Simulation summary

Si3Ge (P-4m2) with In on 3.12% of the Ge sites (3.8×10²⁰ cm⁻³), ordered alloy, periodic array of neutral dopants, at the undoped r2SCAN lattice, no spin-orbit coupling by LAK on r2SCAN geometries (remark: not checked against measurements) → E_VBM − EF (pristine host, rigid bands, equal hole concentration) 0.182 eV, N(EF) of the undoped host with rigid bands at the same hole concentration 3.4e+21 per eV per cm³
GaAlAs2 (P-4m2) with Zn on 3.12% of the Al sites (3.4×10²⁰ cm⁻³), ordered alloy, periodic array of neutral dopants, at the undoped r2SCAN lattice, no spin-orbit coupling by LAK on r2SCAN geometries (remark: not checked against measurements) → Fermi level position below the valence band maximum of the undoped host at the same hole concentration with a jellium background 0.120 eV
Si-doped GaSb (F-43m, 2.7×10²⁰ cm⁻³, 1.56% of Sb sites substituted), periodic dopant array, charge state q = 0, cell fixed to the undoped r2SCAN+rVV10 lattice, no SOC by TASK on r2SCAN geometries (remark: not checked against measurements) → E_VBM − EF (pristine host, rigid bands, equal hole concentration) 0.175 eV, N(EF) of the undoped host with rigid bands at the same hole concentration 2.5e+21 per eV per cm³
GaAlAs2 (P-4m2) with Be on 12.5% of the Al sites (1.4×10²¹ cm⁻³), ordered alloy, periodic array of neutral dopants, at the undoped r2SCAN lattice, no spin-orbit coupling by DFT-r2SCAN (remark: not checked against measurements) → E_VBM − EF (pristine host, rigid bands, equal hole concentration) 0.287 eV, N(EF) of the undoped host with rigid bands at the same hole concentration 7.6e+21 per eV per cm³
ZnSe (F-43m) with Na on 1.56% of the Zn sites (3.4×10²⁰ cm⁻³), periodic array of neutral dopants, at the undoped r2SCAN lattice, no spin-orbit coupling by TASK on r2SCAN geometries (remark: not checked against measurements) → Fermi level position below the valence band maximum of the undoped host at the same hole concentration with a jellium background 0.092 eV
Tl-substituted Si₃Ge (P-4m2, 2.08% of Si atoms replaced, dopant density 7.5×10²⁰ cm⁻³), chemically ordered alloy, supercell of neutral dopants, mm2 dopant site with 2 Si and 2 Ge nearest neighbors, lattice constants from undoped r2SCAN, SOC not included by HSE06 on r2SCAN geometries (remark: not checked against measurements; another form is close in energy, and other methods may prefer it) → Fermi level position below the valence band maximum of the undoped host at the same hole concentration with a jellium background 0.295 eV
InAlP2 (P-4m2) with Mg on 6.25% of the Al sites (6.8×10²⁰ cm⁻³), ordered alloy, periodic array of neutral dopants, at the undoped r2SCAN lattice, no spin-orbit coupling by LAK on r2SCAN geometries (remark: not checked against measurements) → energy difference between the valence band edge and the Fermi level (Ev − EF) 0.184 eV, EC − EF 2.510 eV
AlP (F-43m) with Zn on 3.12% of the Al sites (7.6×10²⁰ cm⁻³), periodic array of neutral dopants, at the undoped r2SCAN lattice, no spin-orbit coupling by TASK on r2SCAN geometries (remark: not checked against measurements) → energy difference between the valence band edge and the Fermi level (Ev − EF) 0.116 eV, EC − EF 2.546 eV
BP (F-43m) with Ge on 3.12% of the P sites (1.3×10²¹ cm⁻³), periodic array of neutral dopants, at the undoped r2SCAN lattice, no spin-orbit coupling by TASK on r2SCAN geometries (remark: not checked against measurements) → energy difference between the valence band edge and the Fermi level (Ev − EF) 0.378 eV, EC − EF 1.741 eV
Mo-site-doped 2H-MoS₂ (P63/mmc) with an atomic ratio Ta/(Mo + Ta) of 3.12% (5.8×10²⁰ cm⁻³), non-SOC calculation, bulk layered phase, ordered array of charge-neutral dopants, undoped lattice constants from r2SCAN+rVV10 by HSE06 on r2SCAN+rVV10 geometries (remark: not checked against measurements) → energy difference between the valence band edge and the Fermi level (Ev − EF) 0.323 eV, EC − EF 1.723 eV
heavily zinc-doped silicon (Fd-3m, 3.12% of sites substituted, 1.5×10²¹ cm⁻³), without spin-orbit coupling, periodic arrangement of neutral dopant atoms, undoped bulk r2SCAN cell dimensions by TASK on r2SCAN geometries (remark: not checked against measurements) → Fermi level position below the valence band maximum of the undoped host at the same hole concentration with a jellium background 0.669 eV
V-doped SiGe (F-43m, 7.3×10²⁰ cm⁻³, 3.12% of Ge sites substituted), ordered alloy, periodically repeated neutral dopants, lattice constants fixed at the undoped r2SCAN values, no SOC by TASK on r2SCAN geometries (remark: not checked against measurements) → Fermi level position below the valence band maximum of the undoped host at the same hole concentration with a jellium background 0.329 eV
Be-doped GaP (F-43m, 3.9×10²⁰ cm⁻³, 1.56% of Ga sites substituted), without spin-orbit coupling, periodic arrangement of neutral dopant atoms, undoped bulk r2SCAN cell dimensions by TASK on r2SCAN geometries (remark: not checked against measurements) → Fermi level position below the valence band maximum of the undoped host at the same hole concentration with a jellium background 0.145 eV
AlP (F-43m) with Be on 3.12% of the Al sites (7.6×10²⁰ cm⁻³), periodic array of neutral dopants, at the undoped r2SCAN lattice, no spin-orbit coupling by TASK on r2SCAN geometries (remark: not checked against measurements) → E_VBM − EF (pristine host, rigid bands, equal hole concentration) 0.132 eV, N(EF) of the undoped host with rigid bands at the same hole concentration 8.3e+21 per eV per cm³
heavily arsenic-doped ZnSe (F-43m, 1.4×10²¹ dopant atoms/cm³ on 6.25% of the selenium sites), without spin-orbit coupling, periodic arrangement of neutral dopant atoms, undoped bulk r2SCAN cell dimensions by DFT-r2SCAN (remark: not checked against measurements) → E_VBM − EF (pristine host, rigid bands, equal hole concentration) 0.225 eV, N(EF) of the undoped host with rigid bands at the same hole concentration 9.5e+21 per eV per cm³
heavily germanium-doped AlSb (F-43m, 1.1×10²¹ dopant atoms/cm³ on 6.25% of the antimony sites), periodic dopant array, charge state q = 0, cell fixed to the undoped r2SCAN+rVV10 lattice, no SOC by DFT-r2SCAN (remark: not checked against measurements) → E_VBM − EF (pristine host, rigid bands, equal hole concentration) 0.272 eV, N(EF) of the undoped host with rigid bands at the same hole concentration 6.2e+21 per eV per cm³
C-doped InSb (F-43m, 9.0×10²⁰ cm⁻³, 6.25% of Sb sites substituted), periodic dopant array, charge state q = 0, cell fixed to the undoped r2SCAN+rVV10 lattice, no SOC by LAK on r2SCAN geometries (remark: not checked against measurements; the doped cell's gap is inverted) → energy difference between the valence band edge and the Fermi level (Ev − EF) 0.263 eV, EC − EF 0.244 eV
Cd-substituted InAlP₂ (P-4m2, 3.12% of In atoms replaced, dopant density 3.4×10²⁰ cm⁻³), ordered alloy, periodically repeated neutral dopants, lattice constants fixed at the undoped r2SCAN values, no SOC by TASK on r2SCAN geometries (remark: not checked against measurements) → energy difference between the valence band edge and the Fermi level (Ev − EF) 0.133 eV, EC − EF 2.662 eV
GaAlAs₂ in the P-4m2 structure with 12.5% Mg occupancy of the Ga sublattice (1.4×10²¹ cm⁻³), ordered alloy, periodically repeated neutral dopants, lattice constants fixed at the undoped r2SCAN values, no SOC by LAK on r2SCAN geometries (remark: not checked against measurements) → Fermi level position below the valence band maximum of the undoped host at the same hole concentration with a jellium background 0.284 eV
Zn-doped AlSb (F-43m, 2.7×10²⁰ cm⁻³, 1.56% of Al sites substituted), periodic dopant array, charge state q = 0, cell fixed to the undoped r2SCAN+rVV10 lattice, no SOC by DFT-r2SCAN (remark: not checked against measurements) → energy difference between the valence band edge and the Fermi level (Ev − EF) 0.109 eV, EC − EF 1.546 eV
Be-doped InSb (F-43m, 9.0×10²⁰ cm⁻³, 6.25% of In sites substituted), periodic dopant array, charge state q = 0, cell fixed to the undoped r2SCAN+rVV10 lattice, no SOC by DFT-r2SCAN (remark: not checked against measurements) → energy difference between the valence band edge and the Fermi level (Ev − EF) 0.296 eV, EC − EF 0.461 eV
Se-site-doped 2H-WSe₂ (P63/mmc) with an atomic ratio Sb/(Se + Sb) of 2.08% (6.7×10²⁰ cm⁻³), non-SOC calculation, bulk layered phase, ordered array of charge-neutral dopants, undoped lattice constants from r2SCAN+rVV10 by r2SCAN on r2SCAN+rVV10 geometries (remark: not checked against measurements) → E_VBM − EF (pristine host, rigid bands, equal hole concentration) 0.294 eV, N(EF) of the undoped host with rigid bands at the same hole concentration 5.3e+21 per eV per cm³
heavily calcium-doped InP (F-43m, 1.2×10²¹ dopant atoms/cm³ on 6.25% of the indium sites), periodic dopant array, charge state q = 0, cell fixed to the undoped r2SCAN+rVV10 lattice, no SOC by HSE06 on r2SCAN geometries (remark: not checked against measurements) → Fermi level position below the valence band maximum of the undoped host at the same hole concentration with a jellium background 0.289 eV
Si₃Ge in the P-4m2 structure with 4.17% Tl occupancy of the Si sublattice (1.5×10²¹ cm⁻³), chemically ordered alloy, supercell of neutral dopants, mm2 dopant site with 2 Si and 2 Ge nearest neighbors, lattice constants from undoped r2SCAN, SOC not included by HSE06 on r2SCAN geometries (remark: not checked against measurements; another form is close in energy, and other methods may prefer it) → E_VBM − EF (pristine host, rigid bands, equal hole concentration) 0.423 eV, N(EF) of the undoped host with rigid bands at the same hole concentration 5.9e+21 per eV per cm³
diamond-structure Si (Fd-3m) in which In replaces 0.781% of the atoms (N_In = 3.9×10²⁰ cm⁻³), without spin-orbit coupling, periodic arrangement of neutral dopant atoms, undoped bulk r2SCAN cell dimensions by DFT-r2SCAN (remark: not checked against measurements) → E_VBM − EF (pristine host, rigid bands, equal hole concentration) 0.164 eV, N(EF) of the undoped host with rigid bands at the same hole concentration 3.6e+21 per eV per cm³
Na-doped CdTe (F-43m, 4.5×10²⁰ cm⁻³, 3.12% of Cd sites substituted), periodic dopant array, charge state q = 0, cell fixed to the undoped r2SCAN+rVV10 lattice, no SOC by HSE06 on r2SCAN geometries (remark: not checked against measurements) → Fermi level position below the valence band maximum of the undoped host at the same hole concentration with a jellium background 0.133 eV
Be-doped cubic BN (F-43m) with 6.25% of the B sites substituted (5.3×10²¹ cm⁻³), without spin-orbit coupling, periodic arrangement of neutral dopant atoms, undoped bulk r2SCAN cell dimensions by DFT-r2SCAN (remark: not checked against measurements) → E_VBM − EF (pristine host, rigid bands, equal hole concentration) 0.505 eV, N(EF) of the undoped host with rigid bands at the same hole concentration 1.6e+22 per eV per cm³
C-doped GaSb (F-43m, 2.7×10²⁰ cm⁻³, 1.56% of Sb sites substituted), periodic dopant array, charge state q = 0, cell fixed to the undoped r2SCAN+rVV10 lattice, no SOC by LAK on r2SCAN geometries (remark: not checked against measurements) → E_VBM − EF (pristine host, rigid bands, equal hole concentration) 0.164 eV, N(EF) of the undoped host with rigid bands at the same hole concentration 2.6e+21 per eV per cm³
GaP (F-43m) with Ge on 6.25% of the P sites (1.5×10²¹ cm⁻³), periodic array of neutral dopants, at the undoped r2SCAN lattice, no spin-orbit coupling by TASK on r2SCAN geometries (remark: not checked against measurements) → Fermi level position below the valence band maximum of the undoped host at the same hole concentration with a jellium background 0.353 eV
GaSb (F-43m) with C on 6.25% of the Sb sites (1.1×10²¹ cm⁻³), periodic array of neutral dopants, at the undoped r2SCAN+rVV10 lattice, no spin-orbit coupling by LAK on r2SCAN geometries (remark: not checked against measurements) → E_VBM − EF (pristine host, rigid bands, equal hole concentration) 0.388 eV, N(EF) of the undoped host with rigid bands at the same hole concentration 4.7e+21 per eV per cm³